Calculated properties

crystal; space group; method; E_form [eV/atom]
monoclinic Mg2CuLiNa2Te4; C2/m; r2SCAN+rVV10; -0.94